First-principles data

polar o-Hf0.5Zr0.5O2 with 3.12% of the cations replaced by Sr and 1.56% of the O sites left vacant as compensation, film orientation (111), biaxial strain -3%, alloy model: one Zr16Hf15SrO63 SQS, domain state: single, tensor axes: 1 = long axis, 3 = P direction from the fluorite reference by r2SCAN+rVV10 => clamped-ion piezoelectric constant e33 0.59 C/m2, internal-strain contribution to the piezoelectric constant e33 -3.20 C/m2, clamped-ion elastic stiffness C33 459 GPa
polar o-Hf0.5Zr0.5O2 with 3.12% of the cations replaced by Be and 1.56% of the O sites left vacant as compensation, film orientation (001), biaxial strain +2%, alloy model: one Zr16Hf15BeO63 SQS, domain state: single, tensor axes: 1 = long axis, 3 = P direction from the fluorite reference by r2SCAN+rVV10 => clamped-ion piezoelectric constant e33 0.54 C/m2, internal-strain contribution to the piezoelectric constant e33 -2.45 C/m2, clamped-ion elastic stiffness C33 411 GPa